Calculated properties

* ordered Mg0.5Hg0.5Se (Cm), temp. 300 K: r2SCAN+rVV10 wavenumber below which modes carry 50% of the heat in a polycrystal with 100 nm grains 56 1/cm, wavenumber below which modes carry 90% of the heat in a polycrystal with 100 nm grains 98 1/cm
* Cr4GeTe8 (F-43m), at 600 K: r2SCAN+rVV10 wavenumber below which modes carry 50% of the heat in a polycrystal with 100 nm grains 36 1/cm, wavenumber below which modes carry 90% of the heat in a polycrystal with 100 nm grains 74 1/cm
* zirconium palladium bismuth antimonide Zr3Pd4Bi2Sb2 (I-42m), temp. 600 K: r2SCAN wavenumber below which modes carry 50% of the heat in a polycrystal with 100 nm grains 45 1/cm, wavenumber below which modes carry 90% of the heat in a polycrystal with 100 nm grains 95 1/cm
* GaAlN2 (I-42d), at 600 K: r2SCAN wavenumber below which modes carry 50% of the heat in a polycrystal with 100 nm grains 138 1/cm, wavenumber below which modes carry 90% of the heat in a polycrystal with 100 nm grains 329 1/cm
* Ba2MoO3F4 (Cc), at 300 K: r2SCAN wavenumber below which modes carry 50% of the heat in a polycrystal with 100 nm grains 46 1/cm, wavenumber below which modes carry 90% of the heat in a polycrystal with 100 nm grains 685 1/cm
* BaGe2 (Pnma), at 300 K: r2SCAN wavenumber below which modes carry 50% of the heat in a polycrystal with 100 nm grains 36 1/cm, wavenumber below which modes carry 90% of the heat in a polycrystal with 100 nm grains 70 1/cm
* TiMnPtAl (F-43m), at 600 K: r2SCAN wavenumber below which modes carry 50% of the heat in a polycrystal with 100 nm grains 95 1/cm, wavenumber below which modes carry 90% of the heat in a polycrystal with 100 nm grains 287 1/cm
* Ca4NF5 (Immm), temp. 600 K: r2SCAN wavenumber below which modes carry 50% of the heat in a polycrystal with 100 nm grains 110 1/cm, wavenumber below which modes carry 90% of the heat in a polycrystal with 100 nm grains 319 1/cm
* SrPdO3 (Cmcm), at 600 K: r2SCAN wavenumber below which modes carry 50% of the heat in a polycrystal with 100 nm grains 133 1/cm, wavenumber below which modes carry 90% of the heat in a polycrystal with 100 nm grains 362 1/cm
* bismuth indium sulfide Bi4In2S9 (P-3c1), temp. 300 K: r2SCAN+rVV10 wavenumber below which modes carry 50% of the heat in a polycrystal with 100 nm grains 36 1/cm, wavenumber below which modes carry 90% of the heat in a polycrystal with 100 nm grains 141 1/cm
* barium magnesium antimonide BaMg2Sb2 (I4/mmm), temp. 600 K: r2SCAN+rVV10 wavenumber below which modes carry 50% of the heat in a polycrystal with 100 nm grains 65 1/cm, wavenumber below which modes carry 90% of the heat in a polycrystal with 100 nm grains 253 1/cm
* Ba2NdAlO5 (P21), at 300 K: r2SCAN wavenumber below which modes carry 50% of the heat in a polycrystal with 100 nm grains 80 1/cm, wavenumber below which modes carry 90% of the heat in a polycrystal with 100 nm grains 445 1/cm
* KZnSb (P63/mmc), at 300 K: r2SCAN+rVV10 wavenumber below which modes carry 50% of the heat in a polycrystal with 100 nm grains 61 1/cm, wavenumber below which modes carry 90% of the heat in a polycrystal with 100 nm grains 118 1/cm
* tetragonal barium tungstate, temp. 600 K: r2SCAN wavenumber below which modes carry 50% of the heat in a polycrystal with 100 nm grains 47 1/cm, wavenumber below which modes carry 90% of the heat in a polycrystal with 100 nm grains 276 1/cm
* NiV(PO4)2 (P21/m), temp. 300 K: r2SCAN+U wavenumber below which modes carry 50% of the heat in a polycrystal with 100 nm grains 95 1/cm, wavenumber below which modes carry 90% of the heat in a polycrystal with 100 nm grains 207 1/cm
* Sr3CuIrO6 (C2/c), at 300 K: r2SCAN wavenumber below which modes carry 50% of the heat in a polycrystal with 100 nm grains 70 1/cm, wavenumber below which modes carry 90% of the heat in a polycrystal with 100 nm grains 176 1/cm
* CsH3P2O6 (P-1), temp. 300 K: r2SCAN wavenumber below which modes carry 50% of the heat in a polycrystal with 100 nm grains 39 1/cm, wavenumber below which modes carry 90% of the heat in a polycrystal with 100 nm grains 408 1/cm
* barium gadolinium platinum oxide BaGd2PtO5 (P4/mbm), temp. 300 K: r2SCAN wavenumber below which modes carry 50% of the heat in a polycrystal with 100 nm grains 80 1/cm, wavenumber below which modes carry 90% of the heat in a polycrystal with 100 nm grains 348 1/cm
* Mg2SeS (R-3m), at 600 K: r2SCAN wavenumber below which modes carry 50% of the heat in a polycrystal with 100 nm grains 98 1/cm, wavenumber below which modes carry 90% of the heat in a polycrystal with 100 nm grains 239 1/cm
* Hg2Ni2OF6 (Fd-3m), temp. 300 K: r2SCAN+U wavenumber below which modes carry 50% of the heat in a polycrystal with 100 nm grains 53 1/cm, wavenumber below which modes carry 90% of the heat in a polycrystal with 100 nm grains 295 1/cm
* cobalt tin sulfide Co4SnS8 (F-43m), temp. 300 K: r2SCAN wavenumber below which modes carry 50% of the heat in a polycrystal with 100 nm grains 73 1/cm, wavenumber below which modes carry 90% of the heat in a polycrystal with 100 nm grains 185 1/cm
* lanthanum indium chromium sulfide La3InCrS7 (P1), temp. 300 K: r2SCAN wavenumber below which modes carry 50% of the heat in a polycrystal with 100 nm grains 32 1/cm, wavenumber below which modes carry 90% of the heat in a polycrystal with 100 nm grains 91 1/cm
* ZnAlAsSe (R3m), at 600 K: r2SCAN wavenumber below which modes carry 50% of the heat in a polycrystal with 100 nm grains 71 1/cm, wavenumber below which modes carry 90% of the heat in a polycrystal with 100 nm grains 145 1/cm
* Ba7Ge(BO3)6 (R-3), temp. 600 K: r2SCAN wavenumber below which modes carry 50% of the heat in a polycrystal with 100 nm grains 41 1/cm, wavenumber below which modes carry 90% of the heat in a polycrystal with 100 nm grains 170 1/cm